Calculated properties

| formula | space group | case | method | remark | result |
|---|---|---|---|---|---|
| Si7Ti10 | P-31m, trigonal | Ga dopant on a Si site (12-fold site), 1 in 14 | LDA | - | DOS near E_F (about ±0.4 eV) 0.777 states/eV per atom |
| BrCl2Sc | C2/m, monoclinic | - | r2SCAN+D3(BJ) | - | enthalpy of formation -2.38 eV per atom |
| CsGdS2 | P63/mmc | Bi substituting for S, 1 in 16 | GGA-PBEsol | doubtful: the run may have ended in a false, metastable or unconverged electronic or spin state | total spin magnetic moment of the cell 56.56 Bohr magnetons |
| CoRuSc6 | I4/mmm, tetragonal | - | MACE-MPA-0 (machine-learned potential) | - | enthalpy of formation -0.22 eV per atom |
| Au3Ca2Y | Cmmm, orthorhombic | - | r2SCAN+SOC | - | DOS near E_F (about ±0.4 eV) 0.535 states/eV per atom |
| Al3F4GaS4 | P3m1, trigonal | - | DD-PBE0 | - | calculated band gap E_g 6.20 eV |
| Pd4Pt5Ru | P4/mmm, tetragonal | - | r²SCAN | - | enthalpy of formation -0.03 eV per atom |
| Nb2W | I4/mmm | - | PET-OMat-S (machine-learned potential) | - | atomic volume 17.5 A^3/atom |